When substitutional N on the Si site with added H near the Si$_{4}$O$_{5}$N$_{2}$/Si(001) interface (in the silicon, 2.1 Å away from interface 1) is calculated with DFT-HSE06 (remark: one site in one model; includes a wider rearrangement of the stack; the passivant doesn't stay bonded at the defect; not checked against measurements), the defect binding energy (positive if binding is favorable) relative to H_i placed 5.5 Å inside the Si, with the Fermi energy at the VBM of Si is 0.94 eV, the binding energy E$_{B}$ (reference: H interstitial 5.5 Å into the Si, E$_{F}$ = (E$_{C}$ + E$_{V}$)/2 in Si, positive means bound) is 2.07 eV and the H binding energy referenced to an interstitial site 5.5 Å inside the Si (Fermi energy at the CBM of Si, positive if favorable) is 2.46 eV.